Within r2SCAN+U, RbCr3O8 (space group C2/m, no. 12) (at 300 K) is found to have a phonon frequency at which cumulative κ_lat reaches 50% of the total of 106 cm^-1 and a phonon frequency at which cumulative κ_lat reaches 90% of the total of 364 cm^-1.
La2(CN2)3 (space group C2/m, no. 12) (at 300 K) was studied in DFT (r2SCAN), where its phonon frequency at which cumulative κ_lat reaches 50% of the total equals 61 cm^-1 and its phonon frequency at which cumulative κ_lat reaches 90% of the total equals 144 cm^-1.